Simulation summary

Formula, System, Functional, ⟨Z*⟩ of Ba [e], ⟨Z*⟩ of Hf [e], ⟨Z*⟩ of Zr [e], ⟨Z*⟩ of O [e]
polar Pca2₁ Hf0.5Zr0.5O2 containing Ba on 3.12% of cation sites together with compensating O-site vacancies on 1.56% of O sites, "(001)-oriented film at +1% biaxial strain, single Zr16Hf15BaO63 special quasirandom structure", r2SCAN+rVV10, 2.84, 5.24, 5.30, -2.64